DFT results

compound	space group	functional	result
trigonal TlBiHgCl6	P-31c	r²SCAN+rVV10	electrons per atom (filled shells, Tl 6s) 2.0; band centre from the valence band top (filled shells, Tl 6s) -2.84 eV; electrons per atom (filled shells, Tl 6p) 0.7; electrons per atom (filled shells, Bi 6s) 2.0; band centre from the valence band top (filled shells, Bi 6s) -9.16 eV; electrons per atom (filled shells, Bi 6p) 1.8
trigonal NaLiUBr6	P-31c	r²SCAN+U	electrons per atom (filled shells, U 6d) 2.2; electrons per atom (filled shells, U 5f) 2.8; band centre from the valence band top (filled shells, U 5f) -0.65 eV; electrons per atom (filled shells, Br 4p) 5.4; band centre from the valence band top (filled shells, Br 4p) -1.81 eV
orthorhombic CaRhIr2B2	Cmmm	r2SCAN	electrons per atom (filled shells, Rh 4d) 8.3; band centre from the Fermi level (filled shells, Rh 4d) -3.26 eV; electrons per atom (filled shells, Ir 5d) 8.0; band centre from the Fermi level (filled shells, Ir 5d) -3.63 eV; electrons per atom (filled shells, B 2p) 2.6; band centre from the Fermi level (filled shells, B 2p) -4.94 eV
orthorhombic La4Co3Cu	Pmm2	r2SCAN	electrons per atom (filled shells, La 5d) 2.4; band centre from the Fermi level (filled shells, La 5d) -1.94 eV; electrons per atom (filled shells, La 4f) 0.2; band centre from the Fermi level (filled shells, La 4f) -1.53 eV; electrons per atom (filled shells, Co 3d) 7.9; band centre from the Fermi level (filled shells, Co 3d) -1.86 eV